DFT results

Crystal; Symmetry; Method; Result
β-K₂SO₄; -; DFT-PBEsol; calculated VBM–CBM gap 5.42 eV
B4 Be4 Na2 O11; P1; B3LYP; "a-axis length 8.858 Å; b 12.887 Å; c 15.294 Å; unit cell angle ∠(b, c) 89.97 °; unit cell parameter beta 89.97 °; interaxial angle gamma 69.84 °"